Q: What does r²SCAN give for TiMn3Se6 [R3, No. 146]?
A: The mean atomic volume is 21 Å3/atom.

Q: What does r²SCAN give for Mg6ScLa2 [P6/mmm, No. 191]?
A: The mean atomic volume is 27 Å3/atom.

Q: What does r2SCAN+rVV10 give for LiTl2AcCl6 [P21/c]?
A: The mean atomic volume is 29 Å3/atom.

Task: estimate the r²SCAN result for Pd2MgLaSi2 [P-3m1, No. 164].
Answer: mean atomic volume 19 Å3/atom

Task: estimate the r²SCAN result for Pd8BBi2 [C2/m].
Answer: mean atomic volume 17 Å3/atom

Task: estimate the r2SCAN+U+rVV10 result for Ni(HSeO3)2·4H2O [C2/c, No. 15].
Answer: mean atomic volume 10 Å3/atom

Q: What does r²SCAN give for Ru2La2Si [C2/c, No. 15]?
A: The mean atomic volume is 22 Å3/atom.

Q: What does r²SCAN give for PuRb3F6 [C2, No. 5]?
A: The mean atomic volume is 22 Å3/atom.